First-principles data

At the r2SCAN meta-GGA level, an In atom (with a share of the trapped electrons; neighbours O at 2.14, 2.20 and 2.38 Å; nearest metal Zn at 2.75 Å; 3.74 Å from the defect) at an O vacancy holding one H (charge -1; as H on metal; the missing O was bonded to 2 In and 1 Ga; nearest metals Ga at 1.7 Å, In at 1.9 Å, Ga at 3.3 Å, Zn at 3.6 Å and In at 3.7 Å) in amorphous InGaZnO4 of low density (4.75 g/cm³) (remark: such values missed their lab check, which had only other elements; a learned potential made the glass; it may ionize in a larger cell; metals trap two of the electrons, and in HSE06 such forms are almost never as stable as charge +1) shows an indium-115 quadrupolar coupling C_Q of 258 MHz and an electric field gradient asymmetry parameter of 0.66.